First-principles data

rhombohedral SiGe(11-20) surface [R-3m, No. 166] (3.9 Å film, hydrogen-capped) was studied in HSE06@PBE, where its EA equals 2.6 eV.
Within DFT-r2SCAN, the (11-20) surface of Al4PBi2Sb [P3m1] (6.5 Å film) is found to have an EA of 4.4 eV.
Within DFT-PBE, the (100) surface of GeSiO4 [Cmmm] (9.2 Å film) is found to have an EA of 5.4 eV.
Within r2SCAN+rVV10, a freestanding sheet of rhombohedral GeBiSbSe4 [R3m, No. 160] (1 layer) (remark: doubtful) is found to have an EA of 5.7 eV.
monoclinic Ga3AlN4(010) surface [Cm, No. 8] (6.3 Å film) was studied in DFT (LDA), where its EA equals 4.0 eV.
Within vdW-DF-cx, beta-gallium mononitride(110) surface (9.7 Å film) is found to have an EA of 4.5 eV. In experiments on GaN (P63mc), the electron affinity is 4.06 eV (approximate).
Within DFT-PBEsol, the (0001) surface of hexagonal La2O3 [P-3m1] (18.1 Å film) is found to have an EA of 1.6 eV. When La2O3 (P-3m1) is measured, the electron affinity is 1.9 eV.
Within DFT-PBEsol, monoclinic Al3PAsSb(010) surface [Cm, No. 8] (6.1 Å film) is found to have an EA of 5.2 eV.
monoclinic InGaAlAs3(010) surface [Cm, No. 8] (8.3 Å film) was studied in DFT-PBE, where its EA equals 3.9 eV.
beta-cristobalite silicon(IV) oxide(110) surface [I-42d, No. 122] (10.6 Å film) was studied in PBE0@PBE, where its EA equals 3.4 eV. In the lab, SiO2 (phase not stated) shows an electron affinity of 0.9 eV.
orthorhombic InGaAsSb(100) surface [Pmm2, No. 25] (10.9 Å film) was studied in DFT (LDA), where its EA equals 4.3 eV.
The (010) surface of marcasite-type RuP2 [Pnnm] (11.7 Å film) was studied in HSEsol, where its EA equals 4.9 eV.
Within HSE03, a (010) slab of monoclinic Y2Hf2O7 (yttrium hafnate) [C2/m, No. 12] (4.7 Å film) is found to have an EA of 1.7 eV.
monoclinic Ge2Si3(100) surface [C2/m, No. 12] (5.7 Å film, hydrogen-capped) was studied in HSE06@PBE, where its EA equals 3.0 eV.
A (010) slab of orthorhombic InBr (indium monobromide) [Cmcm, No. 63] (18.1 Å film) was studied in DFT-HSE06, where its EA equals 3.0 eV.
A freestanding sheet of InSbS2Te was studied in DFT (LDA) (remark: doubtful), where its EA equals 5.4 eV.